First-principles data

- Hf1 O4 Zr1 in #2, In-for-Zr substitution (In(Zr)), ordered alloy, under the most favorable growth conditions for the defect, Δμ_In = -2.98 eV and Δμ_Zr = -9.04 eV relative to the elemental phases: r2SCAN with HSE06 band edges + a polaron self-interaction correction (remark: not checked against measurements) formation energy in the 0 charge state with the Fermi level at the valence band maximum 2.04 eV
- beta-Ga₂O₃, Si in an interstitial position (Siᵢ), at the chemical-potential limit giving the lowest formation energy, Δμ(Si) = -2.33 eV (elemental reference): r2SCAN with HSE06 band edges (remark: a lower state may be missing; not checked against measurements) formation energy in the +2 charge state with the Fermi level at the valence band maximum -1.35 eV
- 3C-SiC in F-43m, Er on Si's site, with chemical potentials relative to the elements of 0 eV for Er and 0 eV for Si: r2SCAN with HSE06 band edges (remark: not converged with the cell's size; the guest's 4f shell is frozen; not checked against measurements) formation energy in the +1 charge state with the Fermi level at the valence band maximum 3.66 eV, formation energy in the 0 charge state with the Fermi level at the valence band maximum 4.16 eV, formation energy in the -1 charge state with the Fermi level at the valence band maximum 5.25 eV, ΔHf (EF = E_VBM + Eg/2) 4.13 eV
- O2 Zr1 in #29, C in an interstitial position (Cᵢ), each chemical potential set to the energy per atom of the pure element: HSE06 (remark: a lower state may be missing; not checked against measurements) formation energy in the -2 charge state with the Fermi level at the valence band maximum 13.06 eV